CH3 on Si-terminated tetragonal MoSi2(112) in the presence of preadsorbed fluorine (16.9 × 10¹⁴ atoms/cm²), 1.24 nm² surface supercell
functional: rev-vdW-DF2
remark: this method missed its lab check on clean surfaces; the surface itself rearranges; the layer rearranges into a higher form than its reference, and a lower one may exist; the layer has a lower arrangement that the search missed; may include a further rebuilding of the surface
adsorption energy, with more negative values meaning stronger binding: -1.78 eV
adsorption energy penalty vs. the clean surface (positive = weaker binding): 1.06 eV

Al(CH3)2Cl adsorbed on Al-terminated RuAl(100) precovered with 1.9 dmbd per nm², 1.61 nm² cell, dmbd: 2,3-dimethylbutadiene
functional: optB88-vdW//rev-vdW-DF2
remark: the same calculation in rev-vdW-DF2 missed its lab check on clean surfaces
adsorption energy, with more negative values meaning stronger binding: -1.64 eV

hexafluorobutadiene adsorbed on chlorinated monoclinic HfO2(-111), with 2.3 terminal Cl and 6.9 bridging Cl per nm², molecularly adsorbed at 0.76 per nm²
functional: HSE06-D3//r2SCAN+rVV10
remark: not checked against measurements
Ead (negative values indicate attraction to the surface): -0.43 eV

CF2 on unpassivated, bare Ag(111), molecularly adsorbed at 0.87 per nm²
functional: vdW-DF2
remark: the same calculation in r2SCAN+rVV10 missed its lab check
Ead (negative values indicate attraction to the surface): -0.55 eV

AlH(CH3)2 adsorbate on the Al termination of Al3Ta(110) with an existing CH3 adlayer (8.6 CH3 nm⁻²), 1.4 nm² surface supercell
functional: rev-vdW-DF2
remark: this method missed its lab check on clean surfaces; an adsorbed state may be short-lived; the layer has a lower arrangement that the search missed
adsorption energy, with more negative values meaning stronger binding: -0.51 eV

aniline adsorbed on Si(100)-(2×1), with one Br on each dimer atom, coverage 0.85 per nm², intact
functional: HSE06-D3//r2SCAN+rVV10
remark: not checked against measurements
Ead (negative values indicate attraction to the surface): -0.51 eV

TaBr5 on TaSi2(10-12) with Si termination and an Br precoverage of 6.5 per nm², 1.53 nm² surface supercell
functional: optB88-vdW//rev-vdW-DF2
remark: the same calculation in rev-vdW-DF2 missed its lab check on clean surfaces
adsorption energy, with more negative values meaning stronger binding: -0.68 eV

Si2H6 adsorbed on Si-terminated Mo3Si(110) precovered with 8.9 Cl per nm², 1.35 nm² cell
functional: RPBE//rev-vdW-DF2
remark: the same calculation in rev-vdW-DF2 missed its lab check on clean surfaces; an adsorbed state may be short-lived
adsorption energy, with more negative values meaning stronger binding: 0.12 eV

W(C6H6)2 adsorbed on W(110)
functional: RPBE//rev-vdW-DF2
remark: the same calculation in rev-vdW-DF2 missed its lab check
adsorption energy, with more negative values meaning stronger binding: -0.03 eV

N2O adsorbed on Rh(111) precovered with 1.9 (EtCp) per nm², 1.57 nm² cell
functional: RPBE//rev-vdW-DF2
remark: the same calculation in rev-vdW-DF2 missed its lab check on clean surfaces
adsorption energy, with more negative values meaning stronger binding: 0.26 eV

H2 on Al3Ti(110) with Al termination and an I precoverage of 8.6 per nm², 1.4 nm² surface supercell
functional: optB88-vdW//rev-vdW-DF2
remark: the same calculation in rev-vdW-DF2 missed its lab check on clean surfaces; the surface itself rearranges; the layer rearranges into a lower form than its reference; the layer has a lower arrangement that the search missed; the search may have missed a lower arrangement of the layer; may include a further rebuilding of the surface
adsorption energy, with more negative values meaning stronger binding: -0.09 eV
adsorption energy penalty vs. the clean surface (positive = weaker binding): -0.02 eV

1,1,1,5,5,5-hexafluoro-2,4-pentanedione (enol tautomer) adsorbed on bare In0.5Ga0.5As(110), molecularly adsorbed at 0.69 per nm²
functional: rev-vdW-DF2//r2SCAN+rVV10
remark: the same calculation in r2SCAN+rVV10 missed its lab check; the alloy is an ordered stand-in
Ead (negative values indicate attraction to the surface): -0.77 eV

AsH3 adsorbed on a freestanding MoS2 monolayer with one S vacancy per 16 top-layer S sites, molecularly adsorbed at 0.72 per nm²
functional: ωB97M-V//r2SCAN+rVV10
remark: not checked against measurements
Ead (negative values indicate attraction to the surface): -0.32 eV

atomic Cl coadsorbed with a pre-existing CH3 adlayer (5.4 nm⁻²) on Si-terminated CoSi2(111), 1.12 nm² surface supercell
functional: RPBE//rev-vdW-DF2
remark: the same calculation in rev-vdW-DF2 missed its lab check on clean surfaces; the surface itself rearranges; the layer rearranges into a lower form than its reference
adsorption energy, with more negative values meaning stronger binding: -3.24 eV
adsorption energy penalty vs. the clean surface (positive = weaker binding): -0.49 eV

SiH2Cl2 adsorbed on the Ni/Si-terminated (111) surface of NiSi precovered with 1.9 Me-amd per nm², 1.54 nm² cell, Me-amd: N,N'-dimethylacetamidinate
functional: RPBE//rev-vdW-DF2
remark: the same calculation in rev-vdW-DF2 missed its lab check on clean surfaces; an adsorbed state may be short-lived; the search may have missed a lower arrangement of the layer
adsorption energy, with more negative values meaning stronger binding: 0.08 eV

N2/Ir(100) adsorption system
functional: optB88-vdW//rev-vdW-DF2
remark: the same calculation in rev-vdW-DF2 missed its lab check
adsorption energy, with more negative values meaning stronger binding: -0.68 eV
ΔEf [NH3(g)/H2(g) reference]: 0.87 eV